First-principles data

- Al(C2H5)3 adsorbed on Al-terminated θ-CuAl2(001): rev-vdW-DF2 shortest aluminum-aluminum bond from adsorbate to surface 2.72 Å, minimum adsorbate–surface C–Al distance 2.25 Å, d_max(Al-C) within the adsorbate 2.16 Å, longest carbon-carbon bond length in the adsorbate 1.54 Å
- Al(CH3)3F* on Al-terminated RuAl(100): rev-vdW-DF2 shortest aluminum-aluminum bond from adsorbate to surface 2.63 Å, minimum adsorbate–surface Al–Ru distance 2.67 Å, minimum adsorbate–surface C–Al distance 2.16 Å, minimum adsorbate–surface F–Al distance 1.82 Å, d_max(Al-C) within the adsorbate 2.32 Å, intra-adsorbate Al–F bond length 1.97 Å